First-principles data

At the r2SCAN on HSE06 geometries level, an indium vacancy defect (Vac_In) in InGaZnO4 (IGZO) [P2/m, no. 10] (Ga and Zn ordered in rows, charge 0, spin 1/2, on the In site with 6 O at a mean 2.19 Å, about C1 symmetry, nucleus: O with 1 O at 1.31 Å and 1 In at 2.41 Å, part of the defect and with the most spin) (remark: the state is in doubt) shows a local spin population from Voronoi analysis of 0.484 electrons.

At the LC-ωPBE-D3(BJ)/SMD//B3LYP-D4 level, HF2⁻-induced Si–N bond scission at the Si(OH)2-NH unit of the silicon nitride model ring Si(OH)2NH(SiH2NH)3 in water (3 additional explicit water molecules, 1 M etchant, associative pathway, not the lowest path found) (remark: this method missed its lab check; ωB97M-V's Si-N barriers are far below those from measured etch rates) shows an overall free-energy barrier ΔG‡ (25 °C, largest climb from the reactants or any earlier minimum) of 64.7 kJ/mol.

At the HSE06 ΔSCF on r2SCAN+rVV10 geometries level, an O atom (bonded to C and Hf, and to Si of the surface) of intact adsorbed Hf(MeCp)2Me(OMe) on dehydrated amorphous SiO2 surface exposing strained silicon atoms and bearing 1.4 free OH groups per square nanometer (adsorbate coverage of 0.69 per nm²) (remark: not checked against measurements; one small patch, and a learned potential made the glass; the surface is metastable, as it has a lower form) shows a core-level O 1s binding-energy shift (relative to O bonded to C and Hf in gaseous Hf(MeCp)2Me(OMe)) of 2.00 eV.

According to B2GP-PLYP-D3(BJ)//ωB97X-D3(BJ), the capture of a free electron by vapor-phase AlH(NH3) with dissociation to AlH⁻ + NH3 (remark: not checked against measurements) has a thermochemical threshold Eth(0 K) of 0.38 eV.

At the r2SCAN level, cubic rocksalt (B1) GaN with lithium and niobium substituting 8.33% and 8.33% of the cations, respectively (0 GPa, Ga40Li4Nb4N48 quasirandom supercell, single configuration) (remark: not checked against measurements) shows an a lattice parameter of 4.251 angstrom.

According to optB88-vdW//rev-vdW-DF2, cyclo[CH(O)CHCHCHCHCH]* → C6H6* + O* on Ru(0001) (remark: the same calculation in rev-vdW-DF2 missed its lab check) has an activation energy (Ea) relative to the adsorbed reactant state of 0.43 eV.

According to HSE06 on r2SCAN geometries, an In atom (bonded to 5 O; 2.40 Å from the defect) at interstitial H (charge -1; as a hydroxyl; nearest metals Zn at 2.1 Å, In at 2.4 Å, Zn at 2.5 Å, Zn at 2.6 Å and Zn at 2.9 Å) in amorphous In-Ga-Zn oxide (In:Ga:Zn = 5:1:6) (remark: such values missed their lab check, which had only other elements; a learned potential made the glass; the structure isn't a minimum in HSE06; it may ionize in a larger cell; metals trap two of the electrons, and in HSE06 such forms are almost never as stable as charge +1; includes a lasting rearrangement of the glass) has a ¹¹⁵In C_Q of 256 MHz.

At the r2SCAN+rVV10 level, a substrate-free HfO2 film with a thickness of 8 cation layers, cut parallel to the (101) plane of the polar Pca21 crystal (spontaneous polarization along c, positive termination takes up 1 OH⁻ and negative termination 1 H⁺, both per 36 Å²) (remark: not checked against measurements) shows an E_surf (mean of both faces, relative to the crystal and free H2O at 0 K) of 1.55 J/m², an energy with respect to the bulk monoclinic (P21/c) phase and isolated H2O at 0 K of 485.4 meV per cation, an energy of the parent bulk crystal relative to the bulk monoclinic (P21/c) phase of 44.8 meV per cation and a H2O adsorption energy per pair of charges placed on the faces, relative to the clean slab (negative if exothermic) of -3.717 eV.

At the HSE06//r2SCAN+rVV10 level, HF-adsorbed fluorinated w-ZnO(10-10) (rearranged, with surface F, 0.7 HF/nm²) (1.34 nm² surface cell) (remark: a rebuilt layer, which a real surface needn't reach) shows a VBM of the upper half of the slab vs. vacuum of -8.22 eV and a conduction band minimum of the slab's upper half relative to vacuum of -5.00 eV.

At the rev-vdW-DF2 level, EtSH adsorbed on bare NiSi(010), in the setting Pnma, whose b is the shortest axis (coverage 0.89 per nm², intact) (remark: the thin slab distorts; the surface is metastable, as it has a lower form; at best metastable, as a reacted form is lower in r2SCAN+rVV10) shows a shortest adsorbate–surface S–Ni distance of 2.28 angstrom.

At the RPBE level, beryllium at a substitutional site (Be_Ir) in fcc iridium [Fm-3m, no. 225] (remark: the same calculation in PBEsol missed its lab check) shows a relaxation volume of -3.9 Å^3, a biaxial strain coefficient of the formation energy, (111) plane, tensile strain positive of 121 meV/% and a strain derivative of the defect formation energy under uniaxial tension along [100] of 36 meV/%.

According to transition-state theory on ωB97M-V//r2SCAN+rVV10, the reaction N-H* + HfCp(NMe2)3 → N-Hf(C5H5)(NMe2)2* + HNMe2 (HfCp(NMe2)3 = (cyclopentadienyl)tris(dimethylamido)hafnium) at a full inhibitor layer of 2,2,6,6-tetramethyl-3,5-heptanedione (enol) (bound by Hthd + NH2* → C11H19O2* + NH3; 1.7 per nm²), less one molecule per cell, on a-Si3N4 with 4.3 NH2/nm² and 4.3 NH/nm² (A = 1.16 nm², P = 10 Pa) (remark: not checked against measurements; its edge-sharing tetrahedra may be unusually reactive; one patch of a glass that a learned potential made; the reference layer relaxed to a lower form; the slab has a lower form; with estimated vibrations) has an Arrhenius activation energy of the reaction from the adsorbed state at 250 °C of 0.91 eV, a log10 of the surface reaction rate constant relative to the adsorbed state, k in s⁻¹, T = 250 °C of 1.7, a lg(k_rev/s⁻¹), T = 250 °C of 8.3 and a log10 of the reactive sticking probability at 250 °C of -8.2.

At the LDA level, Mg/Si co-substituted wurtzite AlN with cation-site fractions of 4.17% Mg and 4.17% Si (fully relaxed, one Al44Mg2Si2N48 SQS, lowest unconstrained polarization switching pathway found for 48 f.u.) (remark: not checked against measurements) shows a barrier height for polarization switching of 92.1 meV per formula unit.

According to r2SCAN, a Si vacancy near the SiO2-covered polar faces of 4H-SiC (in 4H-SiC, 6.4 Å from C-face SiO2/4H-SiC(000-1) interface 2, site coordinated by 4 C) (remark: one site in one model; the defect moves or rebonds away from this site; a broken-symmetry spin state; the same calculation in HSE06 missed its lab check) has an effective correlation energy U_eff at charge state +1 of 0.81 eV, an effective correlation energy U_eff at charge state 0 of -0.55 eV and an effective correlation energy U_eff at charge state -1 of 0.84 eV.

According to rev-vdW-DF2//r2SCAN+rVV10, bis(ethylcyclopentadienyl)ruthenium adsorbed on a full inhibitor layer of 3-hexyne (bound by hexyne → C6H9* + ½ H2; 3.4 per nm²) on bare Co(0001) (1.47 nm² cell) (remark: not checked against measurements) has an E_ads of the molecule (negative = bound) of -0.63 eV.

According to r2SCAN, hydrogen at an interstitial site (H_i) in h-boron nitride [P6_3/mmc, no. 194] (at the experimental lattice parameters, charge state +1) (remark: such values missed their lab check, which had only other elements) has an initial-state contribution to the B 1s XPS binding-energy shift from the pristine crystal, averaged over 3 atoms 2.0 Å from the defect centre of 1.78 eV, an initial-state B 1s core-level shift ΔEB with respect to the perfect crystal for the atom at 2.1 Å from the defect centre of 0.80 eV and an initial-state B 1s core-level shift ΔEB with respect to the perfect crystal for the atom at 3.2 Å from the defect centre of 1.12 eV.